At the DFT (r2SCAN) level, vacancy-trapped carbon in Ag in Fm-3m, #225 (remark: not checked against measurements; a site further from the vacancy may bind it more) shows a log10 of the vacancy concentration per host atom required to trap 50% of the C at 100 °C of -1.8, a log10 of the vacancy concentration per host atom required to trap 50% of the C at 400 °C of -1.4 and a log10 of the vacancy concentration per host atom required to trap 50% of the C at 800 °C of -1.2.

According to PBEsol on rescaled r2SCAN geometries, carbon trapped by the nitrogen vacancy in Ta4N5 (tantalum nitride) in I4/m, #87 (the lowest of the inequivalent N sites) (remark: not checked against measurements) has a log10 of the vacancy concentration per host atom required to trap 50% of the C at 100 °C of -62.5, a log10 of the vacancy concentration per host atom required to trap 50% of the C at 400 °C of -34.9 and a log10 of the vacancy concentration per host atom required to trap 50% of the C at 800 °C of -22.1.